formula	symmetry	system	method	remark	substitution energy E_sub [eV]
SiO2	I-42d	Pt substituting for Si, 1 in 16	DFT (r2SCAN)	-	11.1
Y2GeO5	C2/c	Si substituting for O (site 5 of 5), 1 in 20	BEEF-vdW	doubtful: it includes the strain energy of another functional's geometry	7.3
L12 AuCu3	Pm-3m	W substituting for Cu, 1 in 24	r²SCAN+SOC	-	2.4
HfPtAl	P-62m	Pd substituting for Pt (next to 3 Al and 6 Hf), 1 in 9	MACE-MPA-0 (machine-learned potential)	-	1.0
Sr2Cu4GeAs3	C222, no. 21	La replacing Sr (La_Sr), 1 in every 6 substituted	hybrid DFT (HSE06)	doubtful: it includes the strain energy of another functional's geometry	-1.2
MgBeSi2As4	I-4, no. 82	In replacing Si (In_Si) (site 2 of 2), 1 in every 10 substituted	rMS-RPBEl	doubtful: it includes the strain energy of another functional's geometry	0.5
BeHgZn2Te4	I-4, no. 82	Cd replacing Zn (Cd_Zn) (site 2 of 2), 1 in every 10 substituted	DFT (PBEsol)	-	0.0
calcium metagermanate perovskite	Pnma, no. 62	Sc replacing Ca (Sc_Ca), 1 in every 8 substituted	DFT (r2SCAN)	-	0.4
chalcopyrite MgSiP2	I-42d	Be substituting for Mg, 1 in 10	DFT (PBEsol)	-	0.8
Ta2CuAl5	P4/mmm, no. 123	Mn replacing Cu (Mn_Cu), 1 in every 4 substituted	DFT (r2SCAN)	-	-0.4
rutile-type ruthenia	-	S replacing O (S_O), 1 in every 16 substituted	MACE-MPA-0 (machine-learned potential)	-	2.0
In2GaTe2Se	C2	S substituting for Se, 1 in 5	DFT (PBEsol)	-	0.0
MgHg4Te5	Cm, no. 8	Sb replacing Te (Sb_Te) (site 5 of 5), 1 in every 15 substituted	PET-OMAD-S (machine-learned potential)	-	1.0
YRu4P2	P42/mnm, no. 136	Fe replacing Ru (Fe_Ru), 1 in every 16 substituted	hybrid DFT (HSE06)	doubtful	0.0
Bi2Pt2O7	Fd-3m	As substituting for Bi, 1 in 8	DFT (r2SCAN)	-	0.6
Hf5ZrC3N3	P3m1	Ti substituting for Hf (site 3 of 5), 1 in 15	hybrid DFT (HSE06)	-	0.4
Pd2AgSn	P4/mmm, no. 123	Cd replacing Pd (Cd_Pd) (next to 8 Pd and 4 Sn), 1 in every 16 substituted	hybrid DFT (HSE06)	doubtful: it includes the strain energy of another functional's geometry	0.5
K3InP2	C2/c, no. 15	S replacing P (S_P), 1 in every 8 substituted	optB88-vdW	doubtful: it includes the strain energy of another functional's geometry	-0.9
RuPdGa2	Fm-3m, no. 225	Au replacing Ru (Au_Ru), 1 in every 8 substituted	r²SCAN+rVV10	-	1.1
Na2CoSnO4	P2/m	Pb substituting for Sn, 1 in 4	hybrid DFT (HSE06)	doubtful: it includes the strain energy of another functional's geometry	2.8
PdAuNiSn2	P3m1, no. 156	Bi replacing Sn (Bi_Sn) (next to 3 Ni and 3 Pd), 1 in every 12 substituted	r²SCAN+SOC	doubtful: it includes the strain energy of another functional's geometry	1.1
W2N3	P63/mmc	As substituting for N (3-fold site), 1 in 24	hybrid DFT (HSE06)	doubtful: it includes the strain energy of another functional's geometry	-0.8
KGa3	F222, no. 22	Pb replacing Ga (Pb_Ga) (4-fold site), 1 in every 18 substituted	r²SCAN+rVV10	doubtful: it includes the strain energy of another functional's geometry	1.2
NbCo2Cu	Fm-3m, no. 225	Ni replacing Cu (Ni_Cu), 1 in every 8 substituted	hybrid DFT (HSE06)	-	0.4
TiCoAl	I4mm, no. 107	Zr replacing Ti (Zr_Ti), 1 in every 9 substituted	PET-MAD-S 1.6 (machine-learned potential)	-	0.3
B2 RuAl	Pm-3m	Cu substituting for Al, 1 in 16	hybrid DFT (HSE06)	-	2.8
Ta3Al2C	P4132	Sn substituting for Al, 1 in 8	hybrid DFT (HSE06)	doubtful: it includes the strain energy of another functional's geometry	1.4
V5S4	I4/m, no. 87	Ni replacing vanadium (Ni_V) (7-fold site), 1 in every 15 substituted	SOGGA	-	1.3
Cu3Au-type PdCu3	-	Ru replacing Pd (Ru_Pd), 1 in every 8 substituted	optPBE-vdW	-	1.7
Pd4AuCu3	P4/mmm, no. 123	Ni replacing Cu (Ni_Cu) (site 2 of 3), 1 in every 12 substituted	MACE-MPA-0 (machine-learned potential)	-	0.4
α-phosphorus(V) nitride	C2/c, no. 15	O replacing N (O_N) (site 2 of 3), 1 in every 20 substituted	r²SCAN+D3(BJ)-ATM	-	0.0
LaAlTe2	Pm	P substituting for Te (next to 1 Al), 1 in 12	vdW-DF-C09	doubtful: it includes the strain energy of another functional's geometry	0.7